Calculated properties

## α-PbO$_2$-type TiO$_2$ supercell (8 formula units) containing 1 Pb on the Ti sublattice and 1 oxygen vacancy, relaxed to zero stress, lowest-energy configuration sampled
HSE06 on r²SCAN+rVV10 geometries results
remark: the same calculation in r2SCAN+rVV10 missed its lab check; the rutile cell is partly reconstructed; the α-PbO2-type cell is partly reconstructed; these methods wrongly put other TiO2 phases below rutile; the α-PbO2-type cell's phonons weren't tested
energy difference ΔE relative to the rutile structure: -55.0 meV per formula unit

## N_O accompanied by added F near the interface of an a-SiO$_2$ layer on a-InGaZnO$_4$ (model #2), 3.5 Å into the a-InGaZnO$_4$ from interface 1
DFT-HSE06 results
remark: one site in one model; includes a wider rearrangement of the stack; an unsure charge correction; not checked against measurements
binding energy relative to interstitial F 7.0 Å into amorphous InGaZnO$_4$, bound positive, Fermi level at the amorphous InGaZnO$_4$ valence band edge: 6.90 eV
F binding energy relative to interstitial F 7.0 Å into a-InGaZnO$_4$, positive if bound, E$_F$ at midgap of a-InGaZnO$_4$: 4.59 eV

## Cu$_2$O(100) with 5.6×10¹⁴ cm⁻² bridging OH (copper native oxide model), reaction C4H9S* + H2 → BuSH + H* at a full inhibitor layer of butanethiol (bound by BuSH + OH* → C4H9S* + H2O; 5.6 per nm²), 1.43 nm² of surface per supercell
HSE06-D3(BJ)//r²SCAN+rVV10 results
remark: r2SCAN+rVV10 missed its lab check on layers' densities and losses
ΔE$_{rxn}$ (separated reactants → adsorbed products): 1.29 eV
ΔE, separated reactants → separated products: 1.57 eV
ΔE$_{des}$ (gaseous product): 0.28 eV

## a-SiO$_2$ (4.1 Si-CH$_3$/nm²), C atom (in a molecule with no bond to the surface; bonded to 2 H, C and Si) of intact adsorbed (3-aminopropyl)triethoxysilane, 0.69 nm⁻² coverage
r²SCAN+rVV10 results
remark: one small patch, and a learned potential made the glass
d$_{min}$(C–H): 1.09 Å
maximum bond distance r$_{max}$(C–H): 1.10 Å
bond distance R(C–C): 1.54 Å
C-Si bond distance: 1.85 Å
vertical distance above the highest heavy atom of the adsorbate-free surface: -0.7 Å

## gas-phase dissociative ionization e⁻ + Ti(tBu)Cl3 → Ti(tBu)Cl2 + Cl⁺ + 2 e⁻
PBE0-D3(BJ)//ωB97X-D3(BJ) results
remark: not checked against measurements
thermodynamic threshold energy at 0 K: 17.22 eV

## system of two uncharged Nb atoms in free space, lowest electronic state found, unrestricted calculation
scalar-relativistic CCSD(T) results
remark: unlike r2SCAN's
net unpaired electron count at an internuclear distance of 2 Å: 2

## Si(100)-(2×1), with one Cl on each dimer atom, etch step (*Si)2GeCl2 → the surface without it + GeCl2(g) (GeCl2 leaving; once the site has reacted with 1 Cl2; Ge in place of the reacting Si atom), 1.18 nm² cell
transition-state theory on rev-vdW-DF2//r²SCAN+rVV10 results
remark: r2SCAN+rVV10 missed its lab check on barriers; includes the strain of a crowded layer
lg(k/s⁻¹) for passage over the barrier at 25 °C: -2.6
lg(k/s⁻¹) for passage over the barrier at 250 °C: 4.2
lg(k/s⁻¹) for passage over the barrier at 600 °C: 7.8

## appearance of O⁺ from gaseous CoO(OH)$_2$ under electron impact (co-products: Co(OH)$_2$ + 2 e⁻)
CCSD(T)//ωB97X-D3(BJ) results
remark: not checked against measurements; a large triples correction
thermodynamic threshold energy at 0 K: 16.11 eV

## In dangling bond (back-bonded to two P and one O) near the HfO$_2$/In-terminated InP(001) interface, 0.9 Å into the InP from interface 2, the lower cation-terminated (001) face of InP against HfO2, total charge +1, reaction: In-H + H in a bond of the channel → bare In + H2
DFT-HSE06 results
remark: one path at one site in one model; the bonds that change differ from those named; the products have a lower arrangement; not checked against measurements
activation energy of the reverse reaction: 1.25 eV

## monoclinic ZrO$_2$, space group P21/c, with Sc on 9.38% and V on 9.38% of cation sites, zero stress, one Zr$_{26}$Sc$_3$V$_3$O$_{64}$ special quasirandom structure (SQS)
DFT-HSE06 results
remark: not checked against measurements
theoretical bandgap energy (counting any defect levels): 3.70 eV

## bare monoclinic HfO2(001), ordered monolayer of the thiol C18H38S (R-SH → RS* + H*, R = octadecyl, H* on a surface anion), 2.53 molecules per nm², 2 per cell
rev-vdW-DF2 results
remark: includes a rearrangement of the surface
N$_{gauche}$ in the tails: 0 per cell
number of adsorbate–surface bonds averaged over the molecules: 1 per molecule
average distance from the adsorbate's S to the surface Hf atoms it is bonded to: 2.49 Å

## an isolated pair of neutral Mn and Kr atoms, lowest electronic state found
scalar-relativistic r²SCAN results
ΔE from the lowest to the next-lowest electronic configuration found at R = 1.6 Å: 0.01 eV
ΔE from the lowest to the next-lowest electronic configuration found at R = 1.8 Å: 0.68 eV
ΔE from the lowest to the next-lowest electronic configuration found at R = 2 Å: 0.80 eV
ΔE from the lowest to the next-lowest electronic configuration found at R = 2.2 Å: 0.83 eV
ΔE from the lowest to the next-lowest electronic configuration found at R = 2.4 Å: 0.92 eV

## N on O's site in amorphous In-Zn oxide (In:Zn = 1:1), at an O site originally bonded to Zn at 1.96 Å, In at 2.09 Å, In at 2.14 Å, Zn at 2.22 Å
DFT-HSE06 results
remark: a learned potential made the glass; not checked against measurements, and a related check on crystals missed; a single hole may be bound too weakly; one site in one model
trap depth E$_c$ − E$_t$ (0/−): 0.19 eV
trap level E$_t$ − E$_v$ (0/−): 1.88 eV

## conversion of adsorbed Mo(NH$_2$)Br$_4$ to adsorbed Mo(HBr)(NH)Br$_3$ on Mo/N-terminated β-Mo$_2$N(001)
optB88-vdW//rev-vdW-DF2 results
remark: the same calculation in rev-vdW-DF2 missed its lab check
activation energy from the adsorbed reactant: 1.74 eV

## wurtzite GaN with Sc on 50% of the cation sites, with the dopants confined to every second basal plane, stress-free, Ga24Sc24N48 cell, lowest unconstrained path found for polarization reversal in 48 formula units
HSE06 on r²SCAN+rVV10 geometries results
theoretical bandgap energy (at the transition state): 3.10 eV

## otherwise H-covered Si(001)-2×1, reaction SbH3(g) → SbH2* + H* (dissociative adsorption) at the two atoms of one dimer (bare Ge and bare Ge), 2.36 nm² cell
r²SCAN+rVV10 results
Sb–Ge distance for the bond formed in the reaction, in the product: 2.65 Å
H–Ge distance for the bond formed in the reaction, in the product: 1.54 Å